{"formula": "W2HfMoSe8", "sg": "P1", "xc": "vdW-DF2", "mixing energy relative to WMoSe4 and WHfSe4 in the Cm structure [meV per atom]": 21.99}